crystal & case & functional & remark & shortest O–Y bond length [Å] & longest O–Y bond length [Å] \\
\hline
fluorinated bixbyite Y$_2$O$_3$(111) at a coverage of 9.3 F atoms nm⁻² & surface O atom (bonded to 3 Y; 0.3 Å below the surface's top heavy atom) & r2SCAN+rVV10 & one of several forms of this termination & 2.16 & 2.22 \\